We ran r2SCAN on MnZrSe3 (Fddd) and found that its density is 5.29 g cm⁻³, its formation energy with respect to competing phases is 50 meV atom⁻¹ and its cohesive energy per atom is 4.57 eV atom⁻¹.
We ran r2SCAN+rVV10 on Ba2 Gd1 Na1 Te4 (#139) and found that its density is 5.23 g cm⁻³, its formation energy with respect to competing phases is 95 meV atom⁻¹ and its cohesive energy per atom is 4.22 eV atom⁻¹.
We ran r2SCAN+rVV10 on Ag3 I14 Ti3 (#1) and found that its density is 5.00 g cm⁻³, its formation energy with respect to competing phases is 49 meV atom⁻¹ and its cohesive energy per atom is 2.87 eV atom⁻¹.
We ran r2SCAN+rVV10 on Ca1 Hg2 I2 (#164) and found that its density is 6.06 g cm⁻³, its formation energy with respect to competing phases is 114 meV atom⁻¹ and its cohesive energy per atom is 2.32 eV atom⁻¹.